monoclinic Ni8ZnGe2 (C2/m, no. 12) by DFT-r2SCAN => Ni 3d partial density of states at the Fermi level per eV per Ni atom 0.76, Zn 3d partial density of states at the Fermi level per eV per Zn atom 0.014, Ge 4s partial density of states at the Fermi level per eV per Ge atom 0.070, Ge 4p partial density of states at the Fermi level per eV per Ge atom 0.23
tetragonal Au4GaSnSb2 (I4/mmm, no. 139) by DFT-r2SCAN => Sb 5p partial density of states at the Fermi level per eV per Sb atom 0.58